According to r2SCAN on HSE06 geometries, B(N) in h-BN (at the measured lattice, charge -1, spin 1/2, about C3v symmetry, nucleus: B with 3 N at 1.45 Å, 2.87 Å from the atom with the most spin) has an e²qQ/h for ¹¹B of 3.77 MHz and a Voronoi spin population of the atom of 0.018 electrons.